Calculated properties

According to DFT (r2SCAN), ScCoRuSi [F-43m] has a shear modulus of 111 GPa and a Young's modulus of 283 GPa. According to DFT (PBEsol), the W₃Os₂SiC (111) surface [Fd3̄m] has a surface energy of 2.9 J/m2. At the hybrid DFT (HSE06) level, PbGeO₃ [R3̄] shows a theoretical least direct gap of 4.53 eV and a theoretical band gap with spin-orbit coupling of 4.02 eV. In experiments on PbGeO3 (phase not stated), the optical gap is 3.94 eV (powder, nanostructure, flower-like microstructures of nanorods 100-300 nm wide, optical absorption edge). According to DFT (r2SCAN), Ca5La4Ge10 [Amm2] has a density of 5.11 g/cm³, an energy above competing phases of 43 meV/atom, a cohesive energy of 4.21 eV/atom and a states at Fermi level of 0.45 per eV per atom.